DFT results

[r2SCAN shifted to the HSE06 gap] praseodymium metaphosphate (PrP3O9) in C2221: refractive index at 589 nm (along a) = 1.64, refractive index at 589 nm (along b) = 1.63, refractive index at 589 nm (along c) = 1.60